{"compound": "PdNi₂Sn₄", "space_group": "C2/m", "method": "r2SCAN+rVV10", "enthalpy of formation [eV atom⁻¹]": -0.30}
{"compound": "La₄Pt₄MgIn", "space_group": "P4/m", "method": "LDA", "enthalpy of formation [eV atom⁻¹]": -0.99}
{"compound": "FrLiMgTe₂", "space_group": "I-4m2", "method": "PET-MAD-S 1.6 (machine-learned potential)", "enthalpy of formation [eV atom⁻¹]": -1.24}
{"compound": "Pd₂Hf₃Si₄", "space_group": "C2/m", "method": "rMS-RPBEl", "remark": "doubtful: it includes the strain energy of another functional's geometry", "enthalpy of formation [eV atom⁻¹]": -0.74}
{"compound": "Ag4Al3GaSe8", "space_group": "P1", "method": "r2SCAN+SOC", "remark": "doubtful: it includes the strain energy of another functional's geometry", "enthalpy of formation [eV atom⁻¹]": -0.69}
{"compound": "BiSb₃SeTe₅", "space_group": "Cm", "system": "isolated sheet, 1-layer slab", "method": "PET-OMAD-S+D3(BJ) (machine-learned potential)", "enthalpy of formation [eV atom⁻¹]": -0.02}
{"compound": "Cd₃Zn₂SeTe₄", "space_group": "I-4m2", "method": "LDA", "remark": "doubtful: it includes the strain energy of another functional's geometry", "enthalpy of formation [eV atom⁻¹]": -0.29}
{"compound": "InHBr", "space_group": "C2/m", "method": "PBEsol", "enthalpy of formation [eV atom⁻¹]": -0.44}
{"compound": "Co₃Al₂Si", "space_group": "P4/mmm", "method": "r2SCAN", "enthalpy of formation [eV atom⁻¹]": -0.54}
{"compound": "CsLiZrF₆", "space_group": "P312", "method": "PBEsol", "enthalpy of formation [eV atom⁻¹]": -3.43}
{"compound": "BaMg₂P₂O₈", "space_group": "R-3", "method": "SevenNet-l3i5 (machine-learned potential)", "enthalpy of formation [eV atom⁻¹]": -2.73}
{"compound": "Ti₄IrRh", "space_group": "P4/mmm", "method": "r2SCAN+SOC", "remark": "doubtful: it includes the strain energy of another functional's geometry", "enthalpy of formation [eV atom⁻¹]": -0.73}
{"compound": "AsP", "space_group": "C2/m", "system": "isolated sheet, 1-layer slab", "method": "SevenNet-0 (machine-learned potential)", "remark": "doubtful: it includes the strain energy of another functional's geometry", "enthalpy of formation [eV atom⁻¹]": 0.04}
{"compound": "ZrB₁₂", "space_group": "Fm-3m", "method": "r2SCAN", "enthalpy of formation [eV atom⁻¹]": -0.23}
{"compound": "Ca5LaN4", "space_group": "C2/m", "method": "vdW-DF3-opt1", "remark": "doubtful: it includes the strain energy of another functional's geometry", "enthalpy of formation [eV atom⁻¹]": -1.05}
{"compound": "Zr₃NbAl₂C₂", "space_group": "P3m1", "method": "PBEsol", "enthalpy of formation [eV atom⁻¹]": -0.68}
{"compound": "Rb₃CoH₆", "space_group": "Fm-3m", "method": "HSE06", "enthalpy of formation [eV atom⁻¹]": -0.24}
{"compound": "Th3NpO4Se4", "space_group": "I4mm", "method": "MACE-MPA-0 (machine-learned potential)", "enthalpy of formation [eV atom⁻¹]": -2.79}
{"compound": "Lu₃Ni₂PdPb₃", "space_group": "P-62m", "method": "r2SCAN", "enthalpy of formation [eV atom⁻¹]": -0.52}
{"compound": "LuScTaNbO8", "space_group": "P2", "method": "LDA", "remark": "doubtful: it includes the strain energy of another functional's geometry", "enthalpy of formation [eV atom⁻¹]": -3.52}
{"compound": "Fe₅Al₈", "space_group": "I-43m", "method": "PET-OMat-S (machine-learned potential)", "enthalpy of formation [eV atom⁻¹]": -0.25}
{"compound": "SrCrNiP₂", "space_group": "I-4m2", "method": "PBEsol", "enthalpy of formation [eV atom⁻¹]": -0.83}
{"compound": "MgHg₂Se₃", "space_group": "Cm", "method": "PBEsol", "enthalpy of formation [eV atom⁻¹]": -0.53}
{"compound": "Ni₈InAu₃Zn₄", "space_group": "Immm", "method": "r2SCAN", "enthalpy of formation [eV atom⁻¹]": -0.10}
{"compound": "ZnAl₂O₄ spinel", "observed": "formation enthalpy -2071.1 kJ/mol (cubic, 298 K)", "method": "PBEsol", "enthalpy of formation [eV atom⁻¹]": -2.74}
{"compound": "MgScIrNi", "space_group": "F-43m", "method": "r2SCAN+rVV10", "enthalpy of formation [eV atom⁻¹]": -0.57}
{"compound": "TiV₅Pt₂", "space_group": "P-4m2", "method": "PBEsol", "enthalpy of formation [eV atom⁻¹]": -0.50}
{"compound": "CdAs2", "space_group": "Pna21", "observed": "CdAs2 (I4122): formation enthalpy -4.2 kcal/mol (298 K)", "method": "PET-OMAD-S+D3(BJ) (machine-learned potential)", "enthalpy of formation [eV atom⁻¹]": 0.08}
{"compound": "SrLa₃Ag₂Zn₂", "space_group": "Cm", "method": "HSE06", "enthalpy of formation [eV atom⁻¹]": -0.25}
{"compound": "Ti₅AuIn₄", "space_group": "P4/mmm", "method": "LDA", "remark": "doubtful: it includes the strain energy of another functional's geometry", "enthalpy of formation [eV atom⁻¹]": -0.27}
{"compound": "In₃WO₃F₃", "space_group": "R3", "method": "r2SCAN", "enthalpy of formation [eV atom⁻¹]": -1.95}
{"compound": "TaNbRh₆Co₆Al₂", "space_group": "Imm2", "method": "MACE-MPA-0 (machine-learned potential)", "enthalpy of formation [eV atom⁻¹]": -0.31}